DFT results

LaBiIn$_{2}$O$_{6}$ in #31 / revTPSS / electron effective mass m*: 1.03 m_e